First-principles data

crystal & symmetry & system & functional & result \\
\hline
Mg4Ag5Cd & P4/mmm & (110) surface, slab: large & DFT (r2SCAN) & adsorption energy of H by r2SCAN -0.063 eV \\
L12 MnNi3 & Pm-3m & (111) surface & DFT (r2SCAN) & adsorption energy of H by r2SCAN -0.66 eV; adsorption energy of O by r2SCAN -0.34 eV; adsorption energy of H less that of O by r2SCAN -0.32 eV \\
MgCu6Al6 (001) & Immm, #71 & - & DFT (r2SCAN) & adsorption energy of H by r2SCAN -0.268 eV \\
double perovskite Ca2NiOsO6 (010) & - & - & DFT (r2SCAN) & adsorption energy of H by r2SCAN -1.088 eV; adsorption energy of CO by r2SCAN -0.66 eV; adsorption energy of H less that of CO by r2SCAN -0.43 eV \\
B1 TiC (100) & - & - & DFT (r2SCAN) & adsorption energy of H by r2SCAN -0.52 eV \\
Ba3Au8 (114) & Immm, #71 & - & DFT (r2SCAN) & adsorption energy of H by r2SCAN 0.03 eV; adsorption energy of O by r2SCAN 0.35 eV; adsorption energy of H less that of O by r2SCAN -0.32 eV \\
ScNiIn (11-21) & P-62m, #189 & slab: large & DFT (r2SCAN) & adsorption energy of H by r2SCAN -0.903 eV; adsorption energy of CO by r2SCAN -2.01 eV; adsorption energy of H less that of CO by r2SCAN 1.11 eV \\
MgNiSi3 (131) & Cmmm, #65 & - & DFT (r2SCAN) & adsorption energy of H by r2SCAN -0.538 eV; adsorption energy of CO by r2SCAN -1.64 eV; adsorption energy of H less that of CO by r2SCAN 1.10 eV \\